Simulation summary

At the r2SCAN+rVV10 level, Cs2Cu(SH)S (P21/m, monoclinic) shows a net moment of 0.00 μB/atom.